compound; symmetry; system; functional; remark; result
4H-SiC; -; aluminum on the silicon site neighboring a silicon-on-carbon antisite (Al_{Si}–Si_{C}), on the quasi-cubic site of C and the quasi-cubic site of Si, net spin 1 μB at charge 0 and 0 μB at charge -1; HSE; "the pair isn't bound at some charges; such energies were too low in their lab check"; "vertical emission energy if radiative (electron capture at charge 0) 1.26 eV; vertical photoionization energy (electron release from charge -1) 2.10 eV; vertical emission energy if radiative (hole capture at charge -1) 1.04 eV; vertical photoionization energy (hole release from charge 0) 1.88 eV"
bare α-Al2O3(1-102); -; "C atom (bonded to 3 H and C; one of 2 alike) of intact adsorbed acetylacetone (enol), coverage 0.82 per nm²"; HSE06 ΔSCF on r2SCAN+rVV10 geometries; at best metastable, as a reacted form is lower; core-level C 1s binding energy (from the vacuum level of the adsorbate-free surface, calibrated to one measured line) 291.41 eV
C; Fd-3m, #227; magnesium at a substitutional site neighboring sulfur at a substitutional site (Mg_{C}–S_{C}), charge +1, spin 1/2, about C3v symmetry, nucleus: C with 4 C at 1.54 to 1.57 Å, 2.55 Å from the atom with the most spin, mean of 3 alike; PBEsol on HSE06 geometries; -; "isotropic ¹³C hyperfine coupling a 10.1 MHz; axial ¹³C hyperfine coupling b (A∥ = a + 2b) 0.60 MHz; net spin on the atom (in its Voronoi cell) 0.006 electrons"
a 5-atom Fe cluster on bare GaN(10-10); -; lowest heaped or upright form; r2SCAN+rVV10; -; "shortest Fe-Fe distance within the cluster 2.30 Å; shortest distance to a surface N atom 1.91 Å; net Bader charge on the cluster 1.56 e; net Hirshfeld spin moment on the cluster 16.2 μB; adhesion energy against the free cluster frozen in this shape (positive if bound) 8.59 eV"
CaSi; Cmcm; randomly placed Ca atoms on Si sites, 6.2 per 100 lattice sites, or 12% of the Si sites; LDA on PBEsol geometries; many defects may have changed form on relaxing; density of states at the Fermi level 0.58 states/(eV atom)
surface reaction RhCl(PF3)2(ads) + H(ads) → Rh(PF3)2(ads) + HCl(ads) on Rh(211) bearing 11.2 preadsorbed H per nm²; -; 1.78 nm² surface supercell; r2SCAN+rVV10//rev-vdW-DF2; "the same calculation in rev-vdW-DF2 missed its lab check on clean surfaces' barriers; the clean surface was searched harder than the layer; only an estimate, as no saddle converged; the slab's lower magnetic state isn't used; a reactant or product has no intact minimum; the clean surface's value is doubtful"; energy of the transition state less that on the clean surface, both relative to the gas 1.02 eV
amorphous In-Ga-Zn oxide (In:Ga:Zn = 2:3:1); -; "Zn atom (bonded to 4 O; 2.35 Å from the defect) at interstitial H (charge +1; as a hydroxyl; nearest metals Zn at 2.3 Å, Ga at 2.6 Å, In at 2.6 Å, In at 2.7 Å and Ga at 2.9 Å)"; LAK on r2SCAN geometries; "such values missed their lab check; a learned potential made the glass"; quadrupole coupling C_Q of ⁶⁷Zn 21.8 MHz
AlH2(acac)* decomposition to AlH2* and acac* over Al/Ru-terminated RuAl(110); -; acac: acetylacetonate; optB88-vdW//rev-vdW-DF2; this method puts whole depositions too far uphill; reaction energy (each species adsorbed separately) 1.19 eV
an O vacancy with 2 N in place of 2 O beside it near the interface of amorphous SiO2 on amorphous InGaZnO4; -; 0.3 Å into the amorphous SiO2 from interface 1; r²SCAN; "one site in one model; one charge is only metastable; the defect moves or rebonds away from this site; includes a wider rearrangement of the stack; the same calculation in HSE06 missed its lab check"; "transition level above valence band of amorphous InGaZnO4 (0/-1) 3.87 eV; transition level above valence band of amorphous InGaZnO4 (0/-2) 2.79 eV"
otherwise clean InAs(110) surface; -; "reaction PH2* + H* → PH* + H2(g) (elimination from an adsorbed fragment; the group's H leaves with the other site's H, and its P atom bonds to that site) at two bonded surface atoms (In-PH2 and As-H), surface cell area 1.57 nm²"; r2SCAN+rVV10; the surface rearranged as it relaxed; zero-point correction to the reaction energy (to the separated products) -0.13 eV
the reaction Al(CH3)* → Al* + CH3* on Al/Rh-terminated RhAl(110) precovered with 5.9 P per nm²; -; 1.01 nm² cell; harmonic transition-state theory on rev-vdW-DF2; "this method missed its lab check on clean surfaces' barriers; the surface itself rearranges; the barrier may be too low, as DFT didn't follow the whole path"; "log10 of the forward rate constant in s⁻¹ (200 °C) -2.5; log10 of the forward rate constant in s⁻¹ (300 °C) 0.1; log10 of the forward rate constant in s⁻¹ (400 °C) 1.9; log10 of the backward rate constant in s⁻¹ (300 °C, per site at unit coverages) 2.1"
monoclinic HfO2; P2_1/c, #14; fluorine on the oxygen site neighboring lutetium on the hafnium site (F_{O}–Lu_{Hf}), charge 0, on the O site with 3 Hf at 2.04 to 2.14 Å, atom: F with 2 Hf at 2.11 to 2.25 Å, 1 Lu at 2.22 Å and 3 O at 2.50 to 2.74 Å, part of the defect; r²SCAN; -; Bader charge of F (ground state) -0.80 e
AlH(CH3)2Cl(ads) → AlH(CH3)2(ads) + Cl(ads) on Al/Cu-terminated η2-CuAl(001) in the b < c < a axis setting; -; -; harmonic transition-state theory on rev-vdW-DF2; this method missed its lab check on barriers; "log10 of the forward rate constant in s⁻¹ (200 °C) 8.9; log10 of the forward rate constant in s⁻¹ (300 °C) 9.3; log10 of the forward rate constant in s⁻¹ (400 °C) 9.6; log10 of the backward rate constant in s⁻¹ (300 °C, per site at unit coverages) 9.5"
Ni at the (10-13)[1-210] symmetric tilt grain boundary in hcp Ru; -; sitting substitutionally on Ru positions, solute excess counted as 1.5 solute atoms per nm²; PBEsol + Landauer transport; "the same calculation in r2SCAN missed its lab check on pure metals' clean boundaries; may not be converged"; "specific resistance added to the clean boundary's 0.027 fΩ m²; specific resistance 0.347 fΩ m²; mean electron reflection probability 37.8 %; Landauer conductance per area 1.089 ×10¹⁵ S/m²"
interfacial In at coincident Cu(111)/w-AlN(000-1) (N-terminated); -; interfacial solute density of one atom per 0.72 nm², 13:9 surface cells in coincidence at 13.9°, AlN side strained by -2.2% and -2.2%; GGA-PBEsol; "not checked against measurements; an idealized interface, with no sites tried inside the AlN; the cell's two interfaces act on each other across the thin layer"; segregation energy from a substitutional site in bulk Cu (negative if bound) (most stable site) -0.98 eV
amorphous Ga-Zn-O with Ga:Zn = 5:1; -; "14 non-hydroxyl O atoms (those within 4 Å of the defect) at interstitial H (charge -1; as a hydroxyl; nearest metals Ga at 2.5 Å, Ga at 2.8 Å, Ga at 2.8 Å, Ga at 2.8 Å and Zn at 3.2 Å)"; r²SCAN; "not checked against measurements; a learned potential made the glass; metals trap two of the electrons; without the cell's charged background, about 0.2 eV higher per unit of positive charge"; mean initial-state O 1s binding-energy shift (relative to the same atoms without the defect) -0.04 eV
gaseous W(CH3)4Br; -; -; ωB97M-V//ωB97X-D3(BJ); -; ground-state spin multiplicity 2
Al2Pt; Fm-3m, #225; sodium on the platinum site (Na_{Pt}); r²SCAN; -; "Bader charge of Na 0.77 e; magnetic moment of Na 0 μB; relaxation volume 8.0 Å³; shortest Na-Al distance 2.87 Å; shortest Na-Pt distance 2.95 Å"
Si3N4/Al0.25Ga0.75N (polar faces); -; "Si atom (bonded to 2 N at 1.79 to 1.82 Å, 1 Si at 2.33 Å and 1 Ga at 2.40 Å; 1.1 Å from the defect's centre; 1.6 Å into the amorphous Si3N4 from the interface at the metal face (0001) of Al0.25Ga0.75N) at an N vacancy (charge -1; 1.2 Å into the amorphous Si3N4 from the interface at the metal face (0001) of Al0.25Ga0.75N) in a stack"; PBEsol ΔSCF on HSE06 geometries; "atoms' shifts narrowly missed their lab check; one small model of the interface; the frozen core made Si's shifts 12% too large in test molecules"; "core-level Si 2p binding-energy shift (relative to the mean line inside the amorphous Si3N4 without the defect) -1.93 eV; initial-state part of the Si 2p shift (relative to the mean line inside the amorphous Si3N4 without the defect) -1.28 eV; final-state (screening) part of the Si 2p shift (relative to the mean line inside the amorphous Si3N4 without the defect) -0.65 eV"
anatase TiO2; I4_1/amd, #141; vanadium on the titanium site, charge -1, spin 1, about C2v symmetry, nucleus: Ti with 6 O at 1.93 to 2.01 Å, 3.0 Å from the atom with the most spin, mean of 2 alike; PBEsol on HSE06 geometries; -; net spin on the atom (in its Voronoi cell) 0.016 electrons
β-Si3N4(0001) surface with 6.0 NH2/nm² and 6.0 NH/nm²; -; reaction N-H* + Ge(OEt)4 → N-Ge(OEt)3* + EtOH (first ligand exchange), 1.50 nm² surface cell; HSE06-D3(BJ)//r2SCAN+rVV10; not checked against measurements; "adsorption energy before reaction (negative if bound) -0.89 eV; reaction energy (from the separated reactants to the separated products) -0.62 eV; reaction energy (from the separated reactants to the separated products, at the best site found) -0.70 eV; reaction energy (from the separated reactants to the adsorbed products, before desorption) -0.91 eV; desorption energy of the gaseous product 0.30 eV"
InAl3As4; P-43m; interstitial Cl, an ordered alloy; DD-RSH-CAM; "a lower state may be missing; this method missed its lab check"; "transition level above valence band (+1/-1) 1.00 eV; transition level below conduction band (+1/-1) 1.26 eV"
the gas-phase insertion SiCl(CH3)3 + SiF2 → CH3Si(CH3)2SiClF2; -; -; PW6B95-D3(BJ)//ωB97X-D3(BJ); -; reaction enthalpy at 298 K -122.3 kJ/mol
ferroelectric o-phase (Pca21) Hf0.5Zr0.5O2 (001) layer between two grounded Ti-terminated TiN (111) contacts; -; thickness 8 cation planes, ordered alloy, rock-salt TiN strained to the film's in-plane lattice, abrupt single-domain, P relative to the cubic fluorite reference, top interface reduced by 1/2 O per outermost cation, P oriented away from the top interface; LDA on r2SCAN+rVV10 geometries; "the same calculation in HSE06 missed its lab check; the film became distorted at an interface"; electron barrier (interface that the polarization points toward) 0.31 eV